HSE06 predicts that an O vacancy with Mg in place of Hf beside it near the interface of amorphous HfO2 on amorphous SiO2 (0.3 Å into the amorphous HfO2 from interface 1) (remark: one site in one model; shallow levels aren't counted) has an energetically favored charge state with the Fermi level at the top of the valence band of amorphous HfO2 of 0.00 e and an equilibrium charge state at E_F = E_C in a-HfO2 of -2 e. r2SCAN gives O_i near the a-HfO2/a-Al2O3 interface (0.3 Å into the amorphous Al2O3 from interface 2, bonded to 2 Al + 1 Hf at charge 0, bonded to 2 Al + 1 Hf at charge -2) (remark: one site in one model; shallow levels aren't counted; includes a wider rearrangement of the stack; the defect moves or rebonds away from this site) an energetically favored charge state with the Fermi level at the top of the valence band of amorphous HfO2 of 0.00 e and an equilibrium charge state at E_F = E_C in a-HfO2 of -2 e.